First-principles data

Crystal	Space group	Method	Remark	E_mix (ref. Cu2MnGeS4 and Cu2MnSiS4, both Pmn21) [meV atom⁻¹]
Cu4Mn2SiGeS8	No. 6	rSCAN	doubtful: it includes the strain energy of another functional's geometry	0.692